When SrAg3As2 (C2/m) is calculated with r2SCAN, the total magnetic moment per atom is 0.0 Bohr magnetons per atom.
When TiRe3 (P6_3/mmc) is calculated with r2SCAN, the total magnetic moment per atom is 0.0 Bohr magnetons per atom.
When YScS2 (R-3m) is calculated with r2SCAN, the total magnetic moment per atom is 0.0 Bohr magnetons per atom.
When BaNi4O8 (R-3m) is calculated with r2SCAN+U, the total magnetic moment per atom is 0.0 Bohr magnetons per atom.